First-principles data

ZnCdSb4 (Pc, No. 7) by PBEsol+D3(BJ) → electron effective mass 0.10 electron masses
NaAlPo2 (I4/mcm, No. 140) by DFT-LDA → electron effective mass 0.08 electron masses
GaBr2I (C2/m, No. 12) by r²SCAN+D3(BJ) → electron effective mass 0.57 electron masses
Cd2HgZnSe4 (Amm2, No. 38) by r2SCAN meta-GGA → electron effective mass 0.06 electron masses
CsMgSb (P4/nmm, No. 129) by DFT (PBEsol) → electron effective mass 0.28 electron masses
ScAl4N5 (I-4m2, No. 119) by SCAN → electron effective mass 0.49 electron masses
Ba4Sr2ZrO8 (I4/mmm, No. 139) by DFT (PBEsol) → electron effective mass 0.62 electron masses
InBNP (R3m, No. 160) by SCAN+rVV10 (remark: doubtful: the gap is so narrow that the bands may be inverted) → electron effective mass 0.15 electron masses
La2TeSeH2 (P-6m2, No. 187) by TASK → electron effective mass 0.38 electron masses
GaAlPSb (Pmc21, No. 26) by DFT (PBEsol) (remark: doubtful: the gap is so narrow that the bands may be inverted) → electron effective mass 0.12 electron masses
Cd3Zn4S7 (R3m) by AK13 → electron effective mass 0.29 electron masses
ScInAl2N4 (R-3m, No. 166) by r2SCAN meta-GGA → electron effective mass 0.53 electron masses
CsMg4As3 (P4/mmm) by SCAN+rVV10 → electron effective mass 0.35 electron masses
Ca2TeI2 (R-3m) by rVV10 → electron effective mass 0.65 electron masses
Sb2Te2O7 (C2/m) by BEEF-vdW → electron effective mass 1.15 electron masses
Ca2AuO2Br (R-3m, No. 166) by vdW-DF3-opt2 → electron effective mass 0.56 electron masses
TaIrGe (F-43m, No. 216) by rev-vdW-DF2 → electron effective mass 0.28 electron masses
Mg5CdHfO8 (Immm, No. 71) by DFT (PBEsol) → electron effective mass 0.33 electron masses
Ga2Ge2TeS (P2/m, No. 10) by DFT-LDA (remark: doubtful: the gap is so narrow that the bands may be inverted) → electron effective mass 0.07 electron masses
MgHgTe2 (P3m1, No. 156) by r2SCAN meta-GGA → electron effective mass 0.07 electron masses
ScInCO (R-3m, No. 166) by MS0 (remark: doubtful: the gap is so narrow that the bands may be inverted) → electron effective mass 0.26 electron masses
ScSb3Se6 (R3m, No. 160) by rVV10 → electron effective mass 0.27 electron masses
Cu2ZnI4 (I-42m, No. 121) by GFN1-xTB (tight binding) → electron effective mass 0.42 electron masses
In2Ga2Al2SbAs5 (P1, No. 1) by r2SCAN meta-GGA → electron effective mass 0.07 electron masses
ScGa4AlSb6 (P3m1, No. 156) by OFR2 → electron effective mass 0.44 electron masses
Bi2STeCl2 (P3m1) by rVV10 → electron effective mass 0.71 electron masses
Cs4Na2AsP (P-6m2, No. 187) by DFT (PBEsol) → electron effective mass 0.16 electron masses
Sr2GeSe3 (P-3m1) by r2SCAN meta-GGA → electron effective mass 0.28 electron masses
Sr3CdC4N8 (R-3m, No. 166) by WC → electron effective mass 0.58 electron masses
Ba2Ge (Fm-3m) by HSE06 hybrid DFT → electron effective mass 0.79 electron masses
AgSc4AlSe8 (P-42m, No. 111) by r²SCAN+SOC → electron effective mass 3.17 electron masses
RbB2NbO6 (R-3, No. 148) by DFT (PBEsol) (remark: doubtful) → electron effective mass 1.01 electron masses